amorphous Ga-Zn-O with Ga:Zn = 1:1, O atom (bonded to 3 Ga at 1.86 to 1.90 Å), melt-quench model no. 6, without defects by DFT-r2SCAN (remark: such values missed their lab check; a learned potential made the glass) => oxygen-17 quadrupolar coupling C_Q 5.74 MHz, electric field gradient asymmetry parameter 0.53
amorphous 1:1:2 indium-gallium-zinc oxide, O atom (bonded to 1 In and 2 Ga; 3.03 Å from the defect) at an O vacancy holding one H (charge +1; as H on metal; the missing O was bonded to 2 Ga and 1 Zn; nearest metals Ga at 1.7 Å, Zn at 2.1 Å, Ga at 2.4 Å, Zn at 3.5 Å and Zn at 3.6 Å) by DFT-r2SCAN (remark: such values missed their lab check; a learned potential made the glass) => oxygen-17 quadrupolar coupling C_Q 5.13 MHz, electric field gradient asymmetry parameter 0.33
amorphous In-Zn-O with In:Zn = 5:1, O atom (of a hydroxyl; neighbours Zn at 2.02 Å (which has 4 O), In at 2.18 Å (6 O), In at 2.37 Å (6 O); H at 0.992 Å; 0.99 Å from the defect) at interstitial H (charge +1; as a hydroxyl; nearest metals Zn at 2.4 Å, In at 2.6 Å, In at 2.7 Å, In at 3.0 Å and In at 3.1 Å) by HSE06 on r2SCAN geometries (remark: such values missed their lab check; a learned potential made the glass) => oxygen-17 quadrupolar coupling C_Q -4.73 MHz, electric field gradient asymmetry parameter 0.61
amorphous In-Ga-O with In:Ga = 1:1, O atom (bonded to 1 In and 2 Ga; 3.61 Å from the defect) at interstitial H (charge -1; as a hydroxyl; nearest metals Ga at 2.3 Å, Ga at 2.6 Å, In at 2.6 Å, Ga at 2.6 Å and In at 2.7 Å) by LAK on r2SCAN geometries (remark: such values missed their lab check; a learned potential made the glass; metals trap two of the electrons, and in HSE06 such forms are almost never as stable as charge +1; includes a lasting rearrangement of the glass) => oxygen-17 quadrupolar coupling C_Q 4.02 MHz
amorphous In-Ga-Zn oxide (In:Ga:Zn = 2:3:1), O atom (bonded to 1 In, 2 Ga and 1 Zn; to 1 In, 1 Ga and 1 Zn without the defect; 3.61 Å from the defect) at an O vacancy holding one H (charge -1; as H on metal; the missing O was bonded to 1 In, 2 Ga and 1 Zn; nearest metals Zn at 1.6 Å, Ga at 2.0 Å, Ga at 2.1 Å, In at 2.5 Å and Ga at 2.9 Å) by DFT-r2SCAN (remark: such values missed their lab check; a learned potential made the glass; it may ionize in a larger cell; metals trap two of the electrons, and in HSE06 such forms are almost never as stable as charge +1) => oxygen-17 quadrupolar coupling C_Q -3.86 MHz, electric field gradient asymmetry parameter 0.45
amorphous In-Zn-O with In:Zn = 1:2, O atom (bonded to 2 In and 1 Zn; 2.92 Å from the defect) at an O vacancy holding one H (charge -1; as H on metal; the missing O was bonded to 3 In and 1 Zn; nearest metals In at 2.2 Å, In at 2.2 Å, Zn at 2.3 Å, In at 2.3 Å and In at 3.1 Å) by LAK on r2SCAN geometries (remark: such values missed their lab check; a learned potential made the glass; it may ionize in a larger cell; metals trap two of the electrons, and in HSE06 such forms are almost never as stable as charge +1) => oxygen-17 quadrupolar coupling C_Q -3.40 MHz
amorphous In-Ga-O with In:Ga = 2:1, O atom (bonded to 2 In and 2 Ga at 1.85 to 2.23 Å), melt-quench model no. 8, without defects by DFT-r2SCAN (remark: such values missed their lab check; a learned potential made the glass) => oxygen-17 quadrupolar coupling C_Q 2.85 MHz, electric field gradient asymmetry parameter 0.41
a-InGaZnO4 (cooling rate 3 K/ps), O atom (bonded to 2 In and 2 Zn; 2.75 Å from the defect) at an O vacancy with one H 2.2 Å away (charge -1; as H on metal; the missing O was bonded to 1 In, 1 Ga and 2 Zn; the metals nearest to the vacant site are Ga at 1.7 Å, Zn at 1.8 Å, Zn at 2.3 Å, In at 2.4 Å and Zn at 2.9 Å) by HSE06 on r2SCAN geometries (remark: such values missed their lab check; a learned potential made the glass; metals trap two of the electrons, and in HSE06 such forms are almost never as stable as charge +1; the sign means little, as η is near 1) => oxygen-17 quadrupolar coupling C_Q -2.00 MHz
amorphous In-Ga-O with In:Ga = 1:5, O atom (bonded to 1 In and 2 Ga; 2.54 Å from the defect) at interstitial H (charge -1; as a hydroxyl; nearest metals Ga at 2.5 Å, Ga at 2.5 Å, Ga at 2.6 Å, Ga at 2.6 Å and Ga at 3.0 Å) by DFT-r2SCAN (remark: such values missed their lab check; a learned potential made the glass; metals trap two of the electrons, and in HSE06 such forms are almost never as stable as charge +1; the sign means little, as η is near 1) => oxygen-17 quadrupolar coupling C_Q -5.00 MHz, electric field gradient asymmetry parameter 0.96
amorphous In-Ga-O with In:Ga = 3:1, O atom (neighbours In at 2.09 Å (which has 5 O), In at 2.15 Å (6 O), In at 2.15 Å (6 O); 3.99 Å from the defect) at interstitial H (charge -1; as H on metal; nearest metals Ga at 1.6 Å, Ga at 2.9 Å, In at 2.9 Å, In at 3.0 Å and Ga at 3.2 Å) by DFT-r2SCAN (remark: such values missed their lab check; a learned potential made the glass; usually not the lowest form at this charge) => oxygen-17 quadrupolar coupling C_Q 1.04 MHz, electric field gradient asymmetry parameter 0.58
amorphous-phase Ga2O3, O atom (bonded to 3 Ga at 1.80 to 2.13 Å), melt-quench model no. 8, without defects by DFT-r2SCAN (remark: such values missed their lab check; a learned potential made the glass; the sign means little, as η is near 1) => oxygen-17 quadrupolar coupling C_Q 5.17 MHz, electric field gradient asymmetry parameter 0.93
amorphous Ga-Zn oxide (Ga:Zn = 1:2), O atom (bonded to 2 Ga and 1 Zn; 3.41 Å from the defect) at an O vacancy (charge +2; the missing O was bonded to 1 Ga and 2 Zn; nearest metals Zn at 1.9 Å, Ga at 2.2 Å, Zn at 2.6 Å, Ga at 3.2 Å and Ga at 3.9 Å) by DFT-r2SCAN (remark: such values missed their lab check; a learned potential made the glass; includes a lasting rearrangement of the glass) => oxygen-17 quadrupolar coupling C_Q 4.85 MHz, electric field gradient asymmetry parameter 0.29
amorphous Ga-Zn-O with Ga:Zn = 2:1, O atom (bonded to 3 Ga and 1 Zn at 1.85 to 2.29 Å), melt-quench model no. 3, without defects by DFT-r2SCAN (remark: such values missed their lab check; a learned potential made the glass) => oxygen-17 quadrupolar coupling C_Q 2.29 MHz, electric field gradient asymmetry parameter 0.87
amorphous Ga-Zn-O with Ga:Zn = 5:1, O atom (bonded to 2 Ga and 1 Zn; 2.49 Å from the defect) at interstitial H (charge -1; as a hydroxyl; nearest metals Ga at 2.4 Å, Ga at 2.5 Å, Ga at 2.9 Å, Ga at 3.0 Å and Ga at 3.2 Å) by DFT-r2SCAN (remark: such values missed their lab check; a learned potential made the glass; metals trap two of the electrons; includes a lasting rearrangement of the glass) => oxygen-17 quadrupolar coupling C_Q 4.53 MHz, electric field gradient asymmetry parameter 0.77
amorphous In-Ga-Zn oxide (In:Ga:Zn = 3:2:1), O atom (bonded to 3 In; 2.05 Å from the defect) at interstitial H (charge +1; as a hydroxyl; nearest metals Zn at 2.3 Å, In at 2.4 Å, In at 2.6 Å, In at 2.7 Å and In at 3.5 Å) by LAK on r2SCAN geometries (remark: such values missed their lab check; a learned potential made the glass) => oxygen-17 quadrupolar coupling C_Q 4.32 MHz
amorphous 1:4:1 indium-gallium-zinc oxide, O atom (of a hydroxyl; neighbours Zn at 2.01 Å (which has 4 O), Ga at 2.01 Å (5 O); H at 0.966 Å; 0.97 Å from the defect) at interstitial H (charge +1; as a hydroxyl; nearest metals Ga at 2.4 Å, Ga at 2.4 Å, Zn at 2.4 Å, Ga at 2.8 Å and Zn at 3.1 Å) by LAK on r2SCAN geometries (remark: such values missed their lab check; a learned potential made the glass) => oxygen-17 quadrupolar coupling C_Q -6.37 MHz, electric field gradient asymmetry parameter 0.74